r2SCAN gives Sr2Mg4Ga3Al in P-4m2 an unscreened plasma energy of the conduction electrons of 4.84 eV, a minimum principal-axis bare plasma energy ħω_p,min of 3.56 eV, a lowest plasmon frequency of 11.48 eV, a localised surface plasmon Q factor (−ε_1/ε_2) for 633 nm light of 0.22, a solar energy absorption of an opaque layer of 36 % and a daylight transmittance of a 10 nm film of 30 %.

r2SCAN predicts that GaY₅Se₄ in No. 87 has an unscreened plasma energy of the conduction electrons of 3.77 eV, a minimum principal-axis bare plasma energy ħω_p,min of 3.57 eV, a lowest plasmon frequency of 16.18 eV, a solar energy absorption of an opaque layer of 57 %, a daylight transmittance of a 10 nm film of 50 % and a hyperbolic window width of 0.00 eV.

r2SCAN gives Ni4GaAl3 in P4/mmm an unscreened plasma energy of the conduction electrons of 7.06 eV, a minimum principal-axis bare plasma energy ħω_p,min of 6.82 eV, a lowest plasmon frequency of 18.04 eV, a solar energy absorption of an opaque layer of 38 %, a daylight transmittance of a 10 nm film of 41 % and a hyperbolic window width of 0.00 eV.

r2SCAN predicts that AlAu₃Ca₂Ge₄ in No. 115 has an unscreened plasma energy of the conduction electrons of 4.46 eV, a minimum principal-axis bare plasma energy ħω_p,min of 2.44 eV, a lowest plasmon frequency of 14.23 eV, a solar energy absorption of an opaque layer of 44 %, a daylight transmittance of a 10 nm film of 25 % and a hyperbolic window width of 0.00 eV.

r2SCAN gives InBaGe₂ in No. 62 an unscreened plasma energy of the conduction electrons of 2.44 eV, a minimum principal-axis bare plasma energy ħω_p,min of 1.21 eV, a lowest plasmon frequency of 11.49 eV, a solar energy absorption of an opaque layer of 47 %, a daylight transmittance of a 10 nm film of 19 % and a hyperbolic window width of 0.00 eV.

r2SCAN predicts that IrMoNb₆ in No. 38 has an unscreened plasma energy of the conduction electrons of 5.66 eV, a minimum principal-axis bare plasma energy ħω_p,min of 5.18 eV, a lowest plasmon frequency of 13.28 eV, a localised surface plasmon Q factor (−ε_1/ε_2) for 633 nm light of 0.32, a solar energy absorption of an opaque layer of 31 % and a daylight transmittance of a 10 nm film of 15 %.

r2SCAN gives AgNiMg₄La₂ in No. 38 an unscreened plasma energy of the conduction electrons of 3.03 eV, a minimum principal-axis bare plasma energy ħω_p,min of 2.41 eV, a lowest plasmon frequency of 10.98 eV, a localised surface plasmon Q factor (−ε_1/ε_2) for 633 nm light of 0.42, a solar energy absorption of an opaque layer of 37 % and a daylight transmittance of a 10 nm film of 23 %.

r2SCAN predicts that La2IrPd3Ga4 in P-4m2 has an unscreened plasma energy of the conduction electrons of 4.26 eV, a minimum principal-axis bare plasma energy ħω_p,min of 2.86 eV, a lowest plasmon frequency of 12.97 eV, a localised surface plasmon Q factor (−ε_1/ε_2) for 633 nm light of 0.29, a solar energy absorption of an opaque layer of 37 % and a daylight transmittance of a 10 nm film of 30 %.

r2SCAN gives NbTaSe₃ in No. 11 an unscreened plasma energy of the conduction electrons of 1.96 eV, a minimum principal-axis bare plasma energy ħω_p,min of 1.42 eV, a lowest plasmon frequency of 21.17 eV, a solar energy absorption of an opaque layer of 60 %, a daylight transmittance of a 10 nm film of 37 % and a hyperbolic window width of 0.00 eV.

r2SCAN gives AlZnZr₄C₂ in No. 187 an unscreened plasma energy of the conduction electrons of 3.77 eV, a minimum principal-axis bare plasma energy ħω_p,min of 1.75 eV, a lowest plasmon frequency of 16.40 eV, a solar energy absorption of an opaque layer of 48 %, a daylight transmittance of a 10 nm film of 39 % and a hyperbolic window width of 0.00 eV.

r2SCAN predicts that Ga₂InY₂ in No. 127 has an unscreened plasma energy of the conduction electrons of 3.41 eV, a lowest plasmon frequency of 13.48 eV, a solar energy absorption of an opaque layer of 45 %, a daylight transmittance of a 10 nm film of 23 %, a hyperbolic window width of 0.00 eV and a mean interband ε″ (800–2500 nm) of 29.

r2SCAN gives Zn₃Ag₂ in No. 166 an unscreened plasma energy of the conduction electrons of 8.46 eV, a minimum principal-axis bare plasma energy ħω_p,min of 8.24 eV, a lowest plasmon frequency of 9.63 eV, a localised surface plasmon Q factor (−ε_1/ε_2) for 633 nm light of 1.6, a solar energy absorption of an opaque layer of 16 % and a daylight transmittance of a 10 nm film of 23 %.